Calculated properties

Mg<sub>3</sub>Hg<sub>2</sub>O<sub>5</sub> (No. 166) was studied in HSE, where its theoretical minimum direct band gap equals 1.813 eV.

Within r²SCAN+SOC, Sr4PbS5 (I4/mmm) is found to have a theoretical minimum direct band gap of 1.259 eV.